DFT results

WSeTe, sheet, +4.8% biaxial strain in its plane | GGA-PBEsol (remark: doubtful) | electron affinity 4.51 eV
HfNBr, sheet, +1% biaxial strain in its plane | GGA-PBE | electron affinity 4.06 eV
WMoS4, sheet, -1% biaxial strain in its plane | GGA-PBEsol | electron affinity 4.04 eV
GeS, sheet, -1.2% biaxial strain in its plane | WC | electron affinity 3.42 eV
WS2, sheet, +2.4% biaxial strain in its plane | HSE | electron affinity 4.06 eV
SnO, sheet | GGA-PBEsol | electron affinity 2.52 eV
Bi3Sb3SeS2Te6, sheet, +0.8% biaxial strain in its plane | LDA (remark: doubtful) | electron affinity 4.46 eV
Zr2S3Se, sheet, on the lattice of Sn2S3Se | GGA-PBEsol | electron affinity 5.32 eV